First-principles data

At the r2SCAN-D4//ωB97X-D3(BJ) level, the gas-phase ion-pair formation e⁻ + ZrCl4(OH2) → ZrCl4⁻ + H2O⁺ + e⁻ (remark: not checked against measurements) shows a 0 K thermochemical threshold energy of 11.45 eV.